First-principles data

G0W0@ωB97X-D3(BJ)//ωB97X-D3(BJ) gives gaseous MoO2(OEt) (name: ethoxodioxomolybdenum) (remark: not checked against measurements) a binding energy of occupied level 13 (counted from the highest, with levels of like energy grouped) of 16.9 eV, a binding energy of occupied level 14 (counted from the highest, with levels of like energy grouped) of 21.2 eV, a binding energy of occupied level 15 (counted from the highest, with levels of like energy grouped) of 24.7 eV, a binding energy of occupied level 16 (counted from the highest, with levels of like energy grouped) of 27.9 eV and a binding energy of occupied level 17 (counted from the highest, with levels of like energy grouped) of 31.3 eV. r²SCAN on PBEsol geometries predicts that a random distribution of interstitial carbon in cobalt silicide CoSi<sub>2</sub> [Fm-3m] (2.9 per 100 host sites, initial site from a DFT search) (remark: the interstitials may not be on their most stable site) has a change in energy per interstitial (if begun instead on the site that a learned potential chose) of 0.13 eV and a change in energy per interstitial (if begun instead near sites of Co, with those atoms pushed between the sites) of -0.06 eV. DFT-r2SCAN predicts that Zr<sub>Y</sub> in cubic Y<sub>2</sub>O<sub>3</sub> (at the Y site with 6 O neighbors (average distance 2.28 Å), spin moment 1 μB in the 0 charge state and 0 μB in the -1 charge state, with the -1 charge state in a metastable structure) (remark: from an extrapolated curve; such barriers missed their lab check, and real ones can be far lower) has a Marcus capture barrier (electron capture at charge 0) of 0.21 eV. r²SCAN+rVV10 gives ZrO<sub>2</sub>:La (Pca2₁, 12.5% cation-site substitution, 3.12% of O sites vacant for charge balance) (in-plane lattice fixed to the polar phase's (001) plane at +2% biaxial strain, most stable orientation of this phase, one Zr<sub>28</sub>La<sub>4</sub>O<sub>62</sub> special quasirandom structure) (remark: the best-oriented polar phase is strongly distorted) a volume per cation site of 35.90 Å³ and a mean in-plane stress (positive if tensile) of 4.2 GPa.